G0W0 from r²SCAN run on tetragonal GaGe₂ [I4₁/amd, tetragonal] finished: G0W0 quasiparticle lifetime of electrons 2 eV above the Fermi level = 10.7 fs, inelastic mean free path (IMFP) of 2 eV electrons from G₀W₀ = 6.9 nm, inelastic mean free path (IMFP) of 5 eV electrons from G₀W₀ = 2.2 nm, G0W0 quasiparticle lifetime of holes 2 eV below the Fermi level = 3.1 fs, G0W0 hole inelastic mean free path at 2 eV = 1.8 nm
G0W0 from r²SCAN run on cubic PtZn₄ [Im-3m, cubic] finished: G0W0 quasiparticle lifetime of electrons 2 eV above the Fermi level = 13.6 fs, inelastic mean free path (IMFP) of 2 eV electrons from G₀W₀ = 13.0 nm, inelastic mean free path (IMFP) of 5 eV electrons from G₀W₀ = 2.9 nm, G0W0 quasiparticle lifetime of holes 2 eV below the Fermi level = 11.1 fs, G0W0 hole inelastic mean free path at 2 eV = 7.9 nm
G0W0 from r²SCAN run on SnP [I4mm] finished: G0W0 quasiparticle lifetime of electrons 2 eV above the Fermi level = 18.0 fs, inelastic mean free path (IMFP) of 2 eV electrons from G₀W₀ = 14.4 nm, inelastic mean free path (IMFP) of 5 eV electrons from G₀W₀ = 2.7 nm, G0W0 quasiparticle lifetime of holes 2 eV below the Fermi level = 16.2 fs, G0W0 hole inelastic mean free path at 2 eV = 13.0 nm
G0W0 from r²SCAN run on tetragonal TiAl₃ [I4/mmm, tetragonal] finished: G0W0 quasiparticle lifetime of electrons 2 eV above the Fermi level = 6.2 fs, inelastic mean free path (IMFP) of 2 eV electrons from G₀W₀ = 1.4 nm, inelastic mean free path (IMFP) of 5 eV electrons from G₀W₀ = 0.8 nm, G0W0 quasiparticle lifetime of holes 2 eV below the Fermi level = 6.1 fs, G0W0 hole inelastic mean free path at 2 eV = 3.5 nm